| Formula | Symmetry | Case | Method | Remark | Result |
|---|---|---|---|---|---|
| gas-phase dissociation InMe2I → InMe2 + I | - | - | CCSD(T)//ωB97X-D3(BJ) | not checked against measurements | BDE at 0 K 3.16 eV |
| two-atom system of uncharged F and Mg in free space | - | Φ = V/VC, with VC the bare-nucleus Coulomb repulsion, lowest electronic state found | scalar-relativistic r2SCAN | not checked against measurements | ratio of the interatomic potential to the unscreened nuclear Coulomb repulsion at 1.5 Å -0.00361 |
| MoOCl4 + BH3 → MoH(BH2O)Cl4 (addition, gas phase) | - | - | transition-state theory with Eckart tunneling on PW6B95-D3(BJ)//ωB97X-D3(BJ) | not checked against measurements; one step's saddle wasn't found in DFT; may be far slower at low pressure | base-10 logarithm of the limiting high-pressure rate constant k∞ in cm³ molecule⁻¹ s⁻¹ at 100 °C -13.5; base-10 logarithm of the limiting high-pressure rate constant k∞ in cm³ molecule⁻¹ s⁻¹ at 200 °C -13.4; base-10 logarithm of the limiting high-pressure rate constant k∞ in cm³ molecule⁻¹ s⁻¹ at 300 °C -13.3; base-10 logarithm of the limiting high-pressure rate constant k∞ in cm³ molecule⁻¹ s⁻¹ at 400 °C -13.2 |
| the gas-phase ion-pair formation e⁻ + MoCpF2 → MoCpF⁺ + F⁻ + e⁻ | - | - | B2GP-PLYP-D3(BJ)//ωB97X-D3(BJ) | not checked against measurements; a ground state's spin is unsure | thermochemical threshold Eth(0 K) 8.00 eV |
| amorphous InGaZnO4 | - | O atom (neighbours Ga at 1.89 Å (which has 4 O), Zn at 1.98 Å (4 O), Zn at 2.07 Å (4 O), In at 2.24 Å (5 O); 3.23 Å from the defect) at an O vacancy (charge +2; the missing O was bonded to 1 In, 1 Ga and 1 Zn; nearest metals Zn at 2.0 Å, Ga at 2.3 Å, In at 2.5 Å, Ga at 3.1 Å and Ga at 3.3 Å) | LAK with a full core hole on r2SCAN geometries | such values missed their lab check; a learned potential made the glass | chemical shift of the O K absorption edge onset vs. the same atom with the defect absent 0.26 eV; O K-edge XANES centroid shift (same atom, with defect minus without) 0.00 eV |
| gas-phase dissociative ionization e⁻ + Hf(MeCp)Me → HfMe + MeCp⁺ + 2 e⁻ | - | - | r2SCAN-D4//ωB97X-D3(BJ) | not checked against measurements; a ground state's spin is unsure | thermochemical threshold Eth(0 K) 12.13 eV |
| the reaction COH* → OH* + C* on Ni/Si-terminated NiSi(111) | - | - | harmonic transition-state theory on rev-vdW-DF2 | this method missed its lab check on barriers; the surface itself rearranges | log10 of the reverse reaction rate per site in s⁻¹ at unit coverages and 300 °C -3.2 |
| methylated amorphous SiO2 (a model of SiOCH), with 2.8 Si-CH3 and 1.4 OH per nm² | - | reaction [C2H3O2]* + Ru(EtCp)(dmpd) → dmpd* + [C2H3O2]Ru(EtCp) (Ru(EtCp)(dmpd) = (2,4-dimethylpentadienyl)(ethylcyclopentadienyl)ruthenium) at a full inhibitor layer of acetic acid (bound by AcOH + OH* → C2H3O2* + H2O; 0.7 per nm²), 1.45 nm² cell, gas at 10 Pa | transition-state theory on rev-vdW-DF2//r2SCAN+rVV10 | not checked against measurements; a higher saddle may lie on the way; from a constrained structure, not a true saddle; one patch of a glass that a learned potential made; the slab may have a lower form; with estimated vibrations | log10 of the net turnover frequency in s⁻¹ at 150 °C, neglecting competing reactions -43.2; log10 of the net turnover frequency in s⁻¹ at 250 °C, neglecting competing reactions -35.3; log10 of the net turnover frequency in s⁻¹ at 350 °C, neglecting competing reactions -29.9 |
| clean RuAl(110) | - | O atom (bonded to N, and to Ru of the surface) of intact adsorbed Co(CO)3(NO), areal coverage of 1.00 per square nanometer | RPBE ΔSCF on r2SCAN+rVV10 geometries | its lab check passed, but had no case like this; at best metastable, as a reacted form is lower | O 1s BE (vs. EF, one-point calibration to experiment) 530.90 eV |
| two-atom system of uncharged Cl and Zr in free space | - | head-on impact, CM-frame energies, lowest electronic state obtained | scalar-relativistic r2SCAN | not checked against measurements; r2SCAN's free Zr atom has a configuration that isn't the lowest in CCSD(T) | r_min at 1 eV 1.736 Å; r_min at 3 eV 1.675 Å; r_min at 10 eV 1.533 Å; r_min at 30 eV 1.326 Å; r_min at 100 eV 1.047 Å |
| Ru | P63/mmc | boron atoms inserted at random interstitial positions, defect-to-lattice-site ratio 6.2:100 | DFT (PBEsol) | - | smallest nearest-neighbour separation between boron atoms 2.05 Å; smallest separation between any boron atom and its nearest ruthenium neighbour 1.99 Å; smallest nearest-neighbour separation between ruthenium atoms 2.49 Å |
| amorphous In-Ga oxide (In:Ga = 2:1) | - | O atom (bonded to 3 In and 1 Ga; 2.60 Å from the defect) at an O vacancy holding one H (charge +1; as H on metal; the missing O was bonded to 3 In and 1 Ga; nearest metals In at 2.1 Å, Ga at 2.1 Å, In at 2.4 Å, In at 2.6 Å and In at 3.3 Å) | LAK on r2SCAN geometries | such values missed their lab check; a learned potential made the glass | ¹⁷O C_Q -2.77 MHz |